HfZrTiN3 (P2/m, #10) / DFT-PBEsol / ΔEf: -1.9 eV per atom
gahnite (zinc aluminate), +1.2% (111) biaxial strain / DFT-HSE06 / calculated Eg (direct): 5.688 eV / harmonic mean of the directional hole effective masses: 0.937 m_0 / total energy per atom referenced to zero strain: 3.848 meV atom⁻¹ / average in-plane normal stress (+ tensile, − compressive): 5.451 GPa
Ta3Co (Cmmm, #65), under 8 GPa pressure / DFT-r2SCAN / DOS near EF (about ±0.2 eV): 1.018 states/eV per atom / average Fermi velocity: 3.229 10⁵ m/s
Fe2Ru4InGa (P4/mmm, #123) / SevenNet-l3i5 (machine-learned potential) (remark: without LO-TO splitting) / highest phonon wavenumber at q = 0 (without LO–TO splitting): 232 cm-1
K2PbCd2Te4 (C2/m, #12), uniaxially strained by +1% along [100] / DFT-HSE06 / average volume per atom: 36 Å^3/atom
Ni5Ag4 (I4/mmm, #139) / DFT-PBEsol / average volume per atom: 13 Å^3/atom
TaMnPt2 (I4/mmm, #139) / BEEF-vdW / DOS near EF (about ±0.2 eV): 0.592 states/eV per atom / average Fermi velocity: 4.665 10⁵ m/s / spin polarisation of the electronic states near the Fermi level: -36.60 % / highest spin moment of any atom: 3.059 Bohr magnetons
ordered In0.75Ga0.25As (I4/mmm, #139), under 2 GPa pressure / DFT-PBEsol / average volume per atom: 21 Å^3/atom
1T-platinum(IV) selenide / MN12-L / calculated E_gap: 0.0 eV; vs observed: PtSe2 (1T, P-3m1): band gap = 0.62 eV (film, bilayer, scanning tunneling spectroscopy)
Sc3AsSeS (Imm2, #44), -0.5% (001) biaxial strain / DFT-PBEsol / calculated E_gap: 0.0 eV
Ru11Si5 (Pm-3m, #221) / MACE-MPA-0 (machine-learned potential) (remark: without LO-TO splitting) / highest phonon wavenumber at q = 0 (without LO–TO splitting): 329 cm-1
RbCrS2O8 (P-3), +1.2% shear strain between [0001] and [1-100] / DFT-HSE06 / average nearest-neighbor distance ⟨dNN⟩: 1.629 Å / shortest S–neighbor distance in the first coordination shell: 1.439 Å / first-shell S bond distance (max.): 1.472 Å
Ru2Ge3 (R-3c, #167), +0.5% (10-10) biaxial strain / DFT-r2SCAN / calculated E_gap: 0.3 eV; vs observed: unstrained Ru2Ge3 (tetragonal high-temperature phase, P-4c2): band gap = 0.34 eV (high-temperature phase, gap derived from resistivity, resistivity vs temperature)
CsBi2 (Fd-3m, #227), at the lattice parameters of RbBi2 / DFT-PBEsol / bulk elastic modulus: 39 GPa
NiRuF6 (P312, #149) / DFT (LDA) / magnetic moment: 0.5 μB per atom
Zn2SnSiO6 (R3) / SevenNet-l3i5 (machine-learned potential) / bulk elastic modulus: 197 GPa